When ThAl3 (space group P63/mmc) is calculated with r²SCAN+rVV10, the magnetization M is 0.00 μ_B/atom.
We ran r²SCAN+rVV10 on Ca$_2$RhH$_6$ (space group Fm$\bar{3}$m) and found that its magnetization M is 0.00 μ_B/atom.
When orthorhombic lanthanum tantalate is calculated with HSE06, the magnetization M is 0.00 μ_B/atom.
We ran HSE06 on BiTiSbO6 (space group P-31c) and found that its magnetization M is 0.00 μ_B/atom.
We ran PBEsol on AuSnSb (space group P63/mmc) and found that its magnetization M is 0.00 μ_B/atom.
We ran PBEsol on TaRh$_2$B$_2$ (space group P3$_1$) and found that its magnetization M is 0.00 μ_B/atom.
We ran r²SCAN+rVV10 on Cu2MoS4 (space group P-42m) and found that its magnetization M is 0.00 μ_B/atom.
We ran r2SCAN on Ca3B2N4 (space group Pm-3m) and found that its magnetization M is 0.00 μ_B/atom.
When Ba$_3$UO$_6$ (space group R$\bar{3}$) is calculated with r2SCAN, the magnetization M is 0.00 μ_B/atom.
When ZnBe2Se3 (space group Imm2) is calculated with HSE06, the magnetization M is 0.00 μ_B/atom.
When NaIn(CO$_3$)$_2$ (space group C2/c) is calculated with HSE06, the magnetization M is 0.00 μ_B/atom.
We ran r²SCAN+D4 on PtHf$_2$Se$_4$S$_2$ (space group P3m1) and found that its magnetization M is 0.00 μ_B/atom.
When SrSbSeIF (space group P4/nmm) is calculated with r²SCAN+rVV10, the magnetization M is 0.00 μ_B/atom.
When CsAu$_2$Bi (space group P4/nmm) is calculated with r²SCAN+rVV10, the magnetization M is 0.00 μ_B/atom.
We ran r2SCAN on LiGaTeS (space group I2$_1$2$_1$2$_1$) and found that its magnetization M is 0.00 μ_B/atom.
When Cd$_2$SnBr$_6$ (space group P$\bar{3}$1m) is calculated with r2SCAN, the magnetization M is 0.00 μ_B/atom.